Calculated properties

[PBEsol] FeNi3Ge4 [Pm], (101) surface: E_surf = 1.71 J/m^2